Computed values

α-cristobalite SiO2(101) with 4.9 single silanols per nm², etch step (*O)2ZrF2 + HF(g) + H2O(g) → (*O)ZrF3···*OH + H2O(g) (HF adding across the Zr-O back bond, with H2O as the proton's relay; once the site has reacted with 1 HF; Zr in place of the reacting Si atom; the site also has a dative bond to *OH), 1.63 nm² cell by r2SCAN+rVV10 (remark: not checked against measurements; a lower adsorbed state, with the proton already passed, may exist) → ΔE<sub>ads</sub> of the co-adsorbed reactant pair (negative if favorable) -1.82 eV